Calculated properties

r2SCAN gives the (010) face of SrZn₂Sn₂ (space group P2₁/m, no. 11) (4.5 Å slab) (remark: doubtful) a density of electronic states g(E) within roughly 0.2 eV on either side of the Fermi level of 0.210 states/eV per atom.

HSE12s gives the (110) face of Zr₃Ni₂Si₄ (space group C2/m, no. 12) (10.8 Å slab) a workfunction of 3.65 eV.

r2SCAN gives a neutral missing O atom (site 3 of 3) in ScGeNbO₆ (space group P4₂nm, no. 102) (36-atom cell, μ_i = μ_i(pure element)) an E_f of 4.89 eV.

MACE-MPA-0 (machine-learned potential) gives a neutral Mo interstitial in K2Mo3As3 (space group P-6m2) (32-atom cell, from the pure elements) an E_f of 2.80 eV.

r2SCAN gives the (100) face of Y₂ScIn₂ (space group P4/mbm, no. 127) (3.9 Å slab) a surface energy of 1.40 J/m^2.

HSE06 predicts that Cu₂Au₂In₅Sn₃ (space group Fmm2, no. 42) has a density of electronic states g(E) within roughly 0.4 eV on either side of the Fermi level of 0.291 states/eV per atom and an enthalpy of mixing ΔH_mix from the I-42m end members Au₄In₅Sn₃ and Cu₄In₅Sn₃ of 5.868 meV per atom.

r2SCAN gives a (110) slab of Cr₃Pd₂ (approximately 8 Å thick, with Ta on the outermost Cr sites) (remark: doubtful) a magnetic moment per atom of 0.89 Bohr magnetons per atom.

GFN1-xTB (tight binding) gives a Ge-on-Se substitution (site 4 of 4) in NbSe₂ (space group P-6m2, no. 187) (1 of 24 replaced) a density of electronic states g(E) within roughly 0.4 eV on either side of the Fermi level of 1.194 states/eV per atom.

r2SCAN gives a neutral Sn interstitial in AuSn5Sb4 (space group I4/mmm) (30-atom cell) (remark: doubtful: a reported test of magnetic order or of stability may not show what is said of it) a maximum displacement of a host atom from its unrelaxed position of 2.612 Å.

r2SCAN predicts that CsFeI₃ (space group C2/m, no. 12) (remark: doubtful) has an electron effective mass m* of 3.91 m_0.

PBEsol gives the (101) face of FeIr₃Ga₂ (space group P4/mmm, no. 123) (8.5 Å slab) a mean nearest-neighbor separation of 2.520 Å, a geometric slab thickness excluding atomic radii of 7.425 Å and a separation of the closest pair of atoms of 2.463 Å.

HSEsol predicts that a neutral Si-on-Ge antisite in GeSi7 (space group Pmma) (32-atom cell) has a calculated largest energy gap near the Fermi level of 1.042 eV and a calculated energy gap between occupied and unoccupied states of 1.042 eV.